Simulation summary

formula  symmetry  functional  heat of formation [eV atom⁻¹]
ClLi2RbSe  I4mm  r2SCAN+rVV10  -1.70
Sr2Cu3AuSn4  P-4m2  DFT-r2SCAN  -0.41